Calculated properties

According to r²SCAN, orthorhombic YZr2Ru in #71 has a volume-normalized absorption cross section of a small nanosphere in water (400–700 nm) of 14 μm²/μm³ and a volume-normalized absorption cross section of a small nanosphere in water (700–1350 nm) of 4.8 μm²/μm³.

At the r²SCAN level, tetragonal Ca2Ni4Ga3Sn in #115 shows a volume-normalized absorption cross section of a small nanosphere in water (400–700 nm) of 26 μm²/μm³ and a volume-normalized absorption cross section of a small nanosphere in water (700–1350 nm) of 4.9 μm²/μm³.

According to r²SCAN, MoPd6Cu in P4/mmm has a volume-normalized absorption cross section of a small nanosphere in water (400–700 nm) of 9.4 μm²/μm³ and a volume-normalized absorption cross section of a small nanosphere in water (700–1350 nm) of 2.2 μm²/μm³.

At the r²SCAN level, orthorhombic SrZnGa2Si in #44 shows a volume-normalized absorption cross section of a small nanosphere in water (400–700 nm) of 9.9 μm²/μm³ and a volume-normalized absorption cross section of a small nanosphere in water (700–1350 nm) of 5.4 μm²/μm³.

According to r²SCAN, orthorhombic AgPdO2 in #47 has a volume-normalized absorption cross section of a small nanosphere in water (400–700 nm) of 17 μm²/μm³ and a volume-normalized absorption cross section of a small nanosphere in water (700–1350 nm) of 14 μm²/μm³.

According to r²SCAN, GaAl11 in P6/mmm has a volume-normalized absorption cross section of a small nanosphere in water (400–700 nm) of 1.6 μm²/μm³ and a volume-normalized absorption cross section of a small nanosphere in water (700–1350 nm) of 0.42 μm²/μm³.

According to r²SCAN, orthorhombic CaYZn4 in #71 has a volume-normalized absorption cross section of a small nanosphere in water (400–700 nm) of 39 μm²/μm³ and a volume-normalized absorption cross section of a small nanosphere in water (700–1350 nm) of 4.0 μm²/μm³.

According to r²SCAN, tetragonal Sc3Mg12Zr in #123 has a volume-normalized absorption cross section of a small nanosphere in water (400–700 nm) of 19 μm²/μm³ and a volume-normalized absorption cross section of a small nanosphere in water (700–1350 nm) of 5.7 μm²/μm³.

At the r²SCAN level, BaAg6In6 in Immm shows a volume-normalized absorption cross section of a small nanosphere in water (400–700 nm) of 14 μm²/μm³ and a volume-normalized absorption cross section of a small nanosphere in water (700–1350 nm) of 2.9 μm²/μm³.

At the r²SCAN level, ScAu2Zn2Ga2 in R-3m shows a volume-normalized absorption cross section of a small nanosphere in water (400–700 nm) of 16 μm²/μm³ and a volume-normalized absorption cross section of a small nanosphere in water (700–1350 nm) of 5.9 μm²/μm³.

At the r²SCAN level, hexagonal Y2Au3Zn6 in #189 shows a volume-normalized absorption cross section of a small nanosphere in water (400–700 nm) of 20 μm²/μm³ and a volume-normalized absorption cross section of a small nanosphere in water (700–1350 nm) of 3.2 μm²/μm³.

According to r²SCAN, Ca3In4Sn in Cmcm has a volume-normalized absorption cross section of a small nanosphere in water (400–700 nm) of 12 μm²/μm³ and a volume-normalized absorption cross section of a small nanosphere in water (700–1350 nm) of 3.8 μm²/μm³.

According to r²SCAN, hexagonal Sc3Rh2In4 in #174 has a volume-normalized absorption cross section of a small nanosphere in water (400–700 nm) of 13 μm²/μm³ and a volume-normalized absorption cross section of a small nanosphere in water (700–1350 nm) of 4.6 μm²/μm³.

According to r²SCAN, Ca2Rh2B in C2/c has a volume-normalized absorption cross section of a small nanosphere in water (400–700 nm) of 20 μm²/μm³ and a volume-normalized absorption cross section of a small nanosphere in water (700–1350 nm) of 5.6 μm²/μm³.

At the r²SCAN level, Ir7Sn4B3 in P63/m shows a volume-normalized absorption cross section of a small nanosphere in water (400–700 nm) of 13 μm²/μm³ and a volume-normalized absorption cross section of a small nanosphere in water (700–1350 nm) of 4.6 μm²/μm³.

According to r²SCAN, orthorhombic YbOs2Al10 in #63 has a volume-normalized absorption cross section of a small nanosphere in water (400–700 nm) of 9.0 μm²/μm³ and a volume-normalized absorption cross section of a small nanosphere in water (700–1350 nm) of 4.0 μm²/μm³.

According to r²SCAN, tetragonal LaCoCuGe2 in #119 has a volume-normalized absorption cross section of a small nanosphere in water (400–700 nm) of 16 μm²/μm³ and a volume-normalized absorption cross section of a small nanosphere in water (700–1350 nm) of 6.6 μm²/μm³.

At the r²SCAN level, monoclinic Nb2Pd4Au3 in #12 shows a volume-normalized absorption cross section of a small nanosphere in water (400–700 nm) of 8.9 μm²/μm³ and a volume-normalized absorption cross section of a small nanosphere in water (700–1350 nm) of 3.5 μm²/μm³.

According to r²SCAN, monoclinic Cu3Ag in #12 has a volume-normalized absorption cross section of a small nanosphere in water (400–700 nm) of 31 μm²/μm³ and a volume-normalized absorption cross section of a small nanosphere in water (700–1350 nm) of 0.87 μm²/μm³.

According to r²SCAN, orthorhombic CaNi6Cu6 in #71 has a volume-normalized absorption cross section of a small nanosphere in water (400–700 nm) of 18 μm²/μm³ and a volume-normalized absorption cross section of a small nanosphere in water (700–1350 nm) of 4.9 μm²/μm³.

At the r²SCAN level, monoclinic Sc3Ru2Si4 in #12 shows a volume-normalized absorption cross section of a small nanosphere in water (400–700 nm) of 15 μm²/μm³ and a volume-normalized absorption cross section of a small nanosphere in water (700–1350 nm) of 5.7 μm²/μm³.

According to r²SCAN, Mg4GaSi3 in Pmm2 has a volume-normalized absorption cross section of a small nanosphere in water (400–700 nm) of 7.1 μm²/μm³ and a volume-normalized absorption cross section of a small nanosphere in water (700–1350 nm) of 8.3 μm²/μm³.

According to r²SCAN, tetragonal ScZr2InN in #123 has a volume-normalized absorption cross section of a small nanosphere in water (400–700 nm) of 10 μm²/μm³ and a volume-normalized absorption cross section of a small nanosphere in water (700–1350 nm) of 5.7 μm²/μm³.

According to r2SCAN+rVV10, tetragonal RuSe in #129 has a volume-normalized absorption cross section of a small nanosphere in water (400–700 nm) of 11 μm²/μm³ and a volume-normalized absorption cross section of a small nanosphere in water (700–1350 nm) of 3.7 μm²/μm³.

At the r²SCAN level, monoclinic YNiCu11 in #12 shows a volume-normalized absorption cross section of a small nanosphere in water (400–700 nm) of 19 μm²/μm³ and a volume-normalized absorption cross section of a small nanosphere in water (700–1350 nm) of 3.6 μm²/μm³.

At the r²SCAN level, δ-Ti3Hg shows a volume-normalized absorption cross section of a small nanosphere in water (400–700 nm) of 16 μm²/μm³ and a volume-normalized absorption cross section of a small nanosphere in water (700–1350 nm) of 4.6 μm²/μm³.

According to r²SCAN, monoclinic YPd2Zn2 in #11 has a volume-normalized absorption cross section of a small nanosphere in water (400–700 nm) of 25 μm²/μm³ and a volume-normalized absorption cross section of a small nanosphere in water (700–1350 nm) of 5.1 μm²/μm³.

At the r²SCAN level, rhombohedral Sr2Rh3Ge in #166 shows a volume-normalized absorption cross section of a small nanosphere in water (400–700 nm) of 21 μm²/μm³ and a volume-normalized absorption cross section of a small nanosphere in water (700–1350 nm) of 5.1 μm²/μm³.

At the r²SCAN level, Sc4GeC2Sb in P-6m2 shows a volume-normalized absorption cross section of a small nanosphere in water (400–700 nm) of 19 μm²/μm³ and a volume-normalized absorption cross section of a small nanosphere in water (700–1350 nm) of 5.0 μm²/μm³.

At the r²SCAN level, tetragonal LaTi2Rh2 in #139 shows a volume-normalized absorption cross section of a small nanosphere in water (400–700 nm) of 14 μm²/μm³ and a volume-normalized absorption cross section of a small nanosphere in water (700–1350 nm) of 5.1 μm²/μm³.

According to r²SCAN, Ba2Ag6InAl in C2/m has a volume-normalized absorption cross section of a small nanosphere in water (400–700 nm) of 33 μm²/μm³ and a volume-normalized absorption cross section of a small nanosphere in water (700–1350 nm) of 5.6 μm²/μm³.

At the r²SCAN level, tetragonal La2MgPt3Ga4 in #115 shows a volume-normalized absorption cross section of a small nanosphere in water (400–700 nm) of 23 μm²/μm³ and a volume-normalized absorption cross section of a small nanosphere in water (700–1350 nm) of 5.8 μm²/μm³.